With DFT-PBE, we obtain for Li2Ga2SiGe3O12 (space group P1) a ρ of 4.341 g/cm3, an average nearest-neighbor distance of 1.774 Å, a cell parameter a of 5.514 Å, a length of lattice vector b of 6.655 Å, a lattice parameter c of 6.667 Å and an average distance from the Ga site to its 6 nearest neighbors of 2.025 Å.

Calculations on K4SnS4 (space group P-43m) with DFT-PBE yield a ρ of 2.352 g/cm3, an average nearest-neighbor distance of 2.793 Å, a cell parameter a of 6.579 Å and an average distance from the K site to its 7 nearest neighbors of 3.339 Å.

With DFT-r2SCAN, we obtain for KNaNb2O6 (space group R3) a ρ of 4.499 g/cm3, an average nearest-neighbor distance of 2.041 Å, a cell parameter a of 5.626 Å, a lattice parameter c of 13.89 Å and an average distance from the K site to its 6 nearest neighbors of 2.747 Å. In experiments on K0.5Na0.5NbO3 (alloy, monoclinic perovskite), the density is 4.54 g/cm³ (ceramic, X-ray density, X-ray diffraction).

Calculations on HfSi (space group Cmmm) with DFT-PBEsol yield a ρ of 10.12 g/cm3, an average nearest-neighbor distance of 2.717 Å, a cell parameter a of 3.859 Å, a length of lattice vector b of 4.590 Å, a lattice parameter c of 3.826 Å and an average distance from the Hf site to its 12 nearest neighbors of 2.901 Å. In experiments on HfSi (FeB type, Pnma), the density is 10.27 g/cm³.

With PBE+D3(BJ), we obtain for MnNbS4 (space group P-6m2) (remark: not the ground state) a ρ of 4.485 g/cm3, an average nearest-neighbor distance of 2.370 Å, a cell parameter a of 3.198 Å, a lattice parameter c of 11.54 Å and an average distance from the Mn site to its 6 nearest neighbors of 2.296 Å.

Calculations on I1 P1 W1 (space group #187) with PBE+D3(BJ) yield a ρ of 9.612 g/cm3, an average nearest-neighbor distance of 2.621 Å, a cell parameter a of 3.340 Å, a lattice parameter c of 12.22 Å and an average distance from the I site to its 3 nearest neighbors of 2.804 Å.

Calculations on Ti3Hf5C4 (space group P3m1) with DFT-PBE yield a ρ of 10.01 g/cm3, an average nearest-neighbor distance of 2.353 Å, a cell parameter a of 3.184 Å, a lattice parameter c of 20.48 Å and an average distance from the Hf site to its first coordination shell of 2.886 Å.

Calculations on Co1 Mo1 (space group #221) with DFT-PBEsol (remark: not the ground state) yield a ρ of 9.909 g/cm3, an average nearest-neighbor distance of 2.564 Å, a cell parameter a of 2.961 Å and an average distance from the Mo site to its 8 nearest neighbors of 2.564 Å.